First-principles data

La₂Zr₂O₇ (lanthanum zirconate) (No. 36), (100) facet, top layer La₂Zr₂O₇, then La₂Zr₂O₇ / r2SCAN / energy of occupied surface states above the valence band maximum 0.29 eV / isotropic surface stress f (tensile positive) 1.2 N/m
CaBi₂O₄ (No. 12), Cl substituting for O (ClO), crystallographic site 4i, (x, y, z) = (0.37, 0, 0.04) / r2SCAN with HSE06 band edges (remark: further charges may be stable) / PL band width W(300 K) for hole capture by the 0 state 0.66 eV
Cu2O (Pn-3m), N on O's site next to a vacancy of Cu / HSE06 / acceptor ionization energy (−1/0) 0.51 eV / acceptor level (−1/0) below E_c 1.53 eV
Mg3Sn (P63/mmc), (10-11) surface, ending in MgSn over 2 Mg / r2SCAN / isotropic surface stress f (tensile positive) 0.8 N/m
CaBr2·6H2O (P321), Se on Br's site, in the growth that favours it most / r2SCAN+rVV10 with HSE06 band edges / formation energy ΔE_f with the Fermi level at the center of the bandgap 0.76 eV
Sr₄Ta₂O₉ (No. 176), F substituting for O (FO), crystallographic site 12i, (x, y, z) = (0.08, 0.35, 0.6) / r2SCAN with HSE06 band edges / donor level (0/+1) above E_v 4.71 eV / donor ionization energy (0/+1) 1.18 eV / acceptor ionization energy (−1/0) 4.97 eV / acceptor level (−1/0) below E_c 0.92 eV
(001) U₂W₃Si₄ surface (No. 14), top layer a half layer of W, then U / r2SCAN / isotropic surface stress f (tensile positive) 2.5 N/m
(101̄0) Ag₂Ga surface (No. 189), top layer Ag, then Ga, Ag and Ag₂Ga / r2SCAN / outward relaxation of surface Ag atoms relative to the slab center -0.13 Å
(110) La₃TlC surface (No. 221), top layer a half layer of La, then LaTlC / r2SCAN / work function 2.11 eV
Cu₇Ag (No. 225), dilute-limit Al incorporation / r2SCAN (remark: it replaces Ag) / enthalpy of dissolution per solute atom at saturation -0.46 eV / relaxation volume ΔV_rel -4.0 Å³ per solute atom
LiN₃ (lithium azide) (No. 12), (311̄) facet, top layer N, then LiN, from the bulk band edges / HSE06 / electron affinity 1.61 eV
BaAs₂O₆ (No. 15), Cr substituting for As (CrAs), 4e (0, 0.69, 0.25), under optimal growth conditions for forming this defect / r2SCAN with HSE06 band edges / formation energy ΔE_f with the Fermi level at the center of the bandgap 0.61 eV
(101̄0) hexagonal ScRuSi surface, top layer Sc, then Si / r2SCAN / specific surface energy 2.32 J m⁻²
AgCd₂GaS₄ (No. 31), neutral Ga vacancy defect (VGa), Ga-rich conditions / r2SCAN / unrelaxed formation energy E_f 5.93 eV / ΔM_tot 1 Bohr magnetons
ScVO3 (Pnma), (001) surface, ending in O over 2 O and Sc, from the bulk band edges / HSE06 / electron affinity 2.48 eV
(001) Pd₅InAs surface (No. 123), top layer a half layer of As, then 2 Pd / r2SCAN / outward relaxation of surface As atoms relative to the slab center -0.33 Å